Calculated properties

| compound | space group | theory | remark | energy of mixing from P2Se3 and As2Se3 in the C2/m structure [meV/atom] |
|---|---|---|---|---|
| As3PSe6 | #8 | PET-OMat-S+D3(BJ) (machine-learned potential) | doubtful: the cell and its end members may not have kept one structure | 6.434 |